Calculated properties

Sc at the Σ3 (111)[11̄0] symmetric tilt grain boundary of bcc Mo, replacing the most tightly squeezed molybdenum atom, one solute atom for every 0.69 nm² by r²SCAN (remark: this method missed its lab check) -> impurity segregation energy with respect to the substitutional position in bulk Mo (negative = attractive) 0.87 eV